Calculated properties

Nb3Al2C in P4132
functional: r²SCAN+rVV10
enthalpy of formation: -0.57 eV atom⁻¹

monoclinic InAuAs2 in C2/m, No. 12
functional: PBEsol
enthalpy of formation: -0.13 eV atom⁻¹

triclinic Ag5In2Sn2 in P-1, No. 2
functional: SevenNet-l3i5 (machine-learned potential)
remark: doubtful: it relaxed to a cell whose proportions differ from the given one's by over 8%
enthalpy of formation: 0.01 eV atom⁻¹

rhombohedral ZnSe in R3m, No. 160
functional: mBEEF
remark: doubtful: it includes the strain energy of another functional's geometry
enthalpy of formation: -0.74 eV atom⁻¹
measured: ZnSe (cubic, F-43m): formation enthalpy = -168 kJ/mol

trigonal Ca2SF2 in P-3m1, No. 164
functional: PBEsol
enthalpy of formation: -3.23 eV atom⁻¹

rhombohedral Pb2ZrSnO6 in R3, No. 146
functional: HSE06
enthalpy of formation: -2.02 eV atom⁻¹

tetragonal Sc5Ru4Au in P4/mmm, No. 123
functional: HSE06
remark: doubtful: it includes the strain energy of another functional's geometry
enthalpy of formation: -0.80 eV atom⁻¹

monoclinic Ag2Te2Se in C2/m, No. 12
functional: PBEsol
enthalpy of formation: 0.03 eV atom⁻¹

monoclinic Ti2Se3 in P21/m, No. 11
functional: r²SCAN+D3(BJ)
enthalpy of formation: -1.37 eV atom⁻¹

trigonal Mg2MnPd3 in P-3m1, No. 164
functional: r2SCAN
remark: not the ground state
enthalpy of formation: -0.64 eV atom⁻¹

hexagonal TiSe2 in P63/mmc, No. 194
functional: LDA
remark: doubtful: it includes the strain energy of another functional's geometry
enthalpy of formation: -1.13 eV atom⁻¹

monoclinic Sb6S4Te5 in Cm, No. 8
functional: r²SCAN+rVV10+SOC
remark: doubtful: it includes the strain energy of another functional's geometry
enthalpy of formation: -0.17 eV atom⁻¹